Simulation summary

Task: estimate the r2SCAN+DMFT at 600 K with a fixed double counting result for Ni2Pd6Ag (I4/mmm, #139) (double counting: fixed, bands: r2scan, kelvin: 600).
Answer: magnetic ions' share of the states at the poorer edge of the gap by DMFT, taken as 0 if there is no gap or a wide band sets it 0.00 %

Task: estimate the r2SCAN+rVV10 result for ordered Cd0.75Zn0.25Se (P-43m, #215).
Answer: shear modulus 17 GPa and Young's modulus 47 GPa

Task: estimate the r2SCAN+rVV10 result for ScHS (P-6m2, #187).
Answer: density 3.50 g/cm³, energy above competing phases -77 meV/atom and cohesive energy 4.82 eV/atom

Q: What does r²SCAN give for CrCoP (Pnma, #62) (remark: the magnetic order is undecided)?
A: The largest atomic moment is 2.87 μB, the magnetisation is 0.48 T, the size of the spin polarisation at Fermi level is 6 % and the lead of parallel spins over the best other order is -69 meV per magnetic atom.